Simulation summary

Within r2SCAN+rVV10 with HSE06 band edges, C15H15NO8 (space group P-1) (remark: Its two limits cross in one growth, so at every Fermi level some native defect's formation energy is below zero, and by these energies the crystal would disorder or decompose in that growth) is found to have a p-type pinning energy E_pin(p) − E_VBM of 1.31 eV and a depth of the n-type pinning level below E_C of 3.20 eV.
A P-for-Si substitution (P_Si) in 15R-silicon carbide (3a (0, 0, 0.27)) was studied in r2SCAN with HSE06 band edges, where its charge-state transition level (+/0) referenced to the VBM equals 2.81 eV and its charge-state transition level (+/0) under the CBM equals 0.05 eV. When SiC (6H, P63mc) is measured, the defect level below the conduction band is 0.135 eV (for P, donor, deeper of two levels) and the defect level below the conduction band is 110 meV, or 0.11 eV (for P, donor, quasicubic (k1, k2) sites unresolved, P-implanted and annealed layer, electrical measurements).
Within r2SCAN+U, the neutral O vacancy (Vac_O) in orthorhombic perovskite CaVO₃ (Wyckoff position 8d at (0.22, 0.53, 0.7), in the O-rich limit) is found to have a formation energy E_f of 3.7 eV.
Interstitial H in MgAgSb (space group I-4c2) was studied in r2SCAN with HSE06 band edges (remark: further charges may be stable), where its charge-state transition level (+/-) referenced to the VBM equals 0.27 eV and its charge-state transition level (+/-) under the CBM equals 0.02 eV.
Within r2SCAN with HSE06 band edges, N on S's site in Cu2Ga2SeS3 (space group C2) (site 2b at 0 0.24 0.5) (remark: further charges may be stable) is found to have a number of unpaired electrons in the 0 charge state of 1 and a number of unpaired electrons in the -1 charge state of 0.00.
Within r2SCAN+rVV10, Ga₄BiAs₃ (111) (space group P4̄3m) (a half-occupied layer of Ga termination above Ga) is found to have a WF of 4.5 eV.
A Sb-for-Te substitution (Sb_Te) in Zn₂Te₃O₈ (space group C2/c) (8f site at (0.14, 0.2, 0.05), most favorable growth conditions for the defect) was studied in r2SCAN with HSE06 band edges, where its ΔE_f(q = +1) with the Fermi energy at the VBM equals -0.05 eV, its ΔE_f(q = 0) with the Fermi energy at the VBM equals 1.45 eV and its ΔE_f(q = -1) with the Fermi energy at the VBM equals 3.03 eV.
Within DFT-HSE06, the H interstitial neighboring the H interstitial (Hᵢ–Hᵢ) in zinc-blende ZnSe (space group F4̄3m) is found to have a net magnetic moment of the defect with charge +2 of 0 μ_B and a net magnetic moment of the defect with charge 0 of 0 μ_B.
The (001) surface of Ca2FeN2 (space group C2/m) (ending in Ca over N) was studied in DFT-r2SCAN, where its outward relaxation of surface Ca atoms relative to the slab center equals -0.03 Å.
A vanadium-for-Ta substitution in wolframite-type gallium tantalate (space group P2/c) was studied in r2SCAN with HSE06 band edges (remark: further charges may be stable), where its number of unpaired electrons in the -2 charge state equals 2 and its number of unpaired electrons in the -3 charge state equals 3.
Within DFT-HSE06, Mn on Ga's site in Ga4SiO8 (space group C2/m) (site 4i at 0.46 0 0.28) is found to have a charge-state transition level (2+/+) referenced to the VBM of 0.65 eV, a charge-state transition level (2+/+) under the CBM of 3.94 eV, a charge-state transition level (+/0) referenced to the VBM of 1.47 eV, a charge-state transition level (+/0) under the CBM of 3.12 eV, a charge-state transition level (0/-) referenced to the VBM of 2.46 eV and a charge-state transition level (0/-) under the CBM of 2.14 eV.
A random substitutional alloy of SrSn₀.₃₇₅Hf₀.₆₂₅O₃ (space group I4/mcm) was studied in DFT-r2SCAN (remark: The cell didn't keep the structure that is given, since the atoms of one kind of site moved 0.32 Å together, so its values are those of a distorted form), where its average length of the hafnium–oxygen bonds in this structure equals 2.07 Å and its average length of the tin–oxygen bonds in this structure equals 2.06 Å.